compound; symmetry; functional; g(EF) [per eV per atom]
rhombohedral La5Fe2B6; R-3m, No. 166; r2SCAN; 0.44
orthorhombic MgWB4; Immm, No. 71; r2SCAN; 0.19
orthorhombic Y3Pt4Sn4; Immm, No. 71; r2SCAN; 0.40
tetragonal Ba2SrGeO; P4/mmm, No. 123; r2SCAN+rVV10; 0.018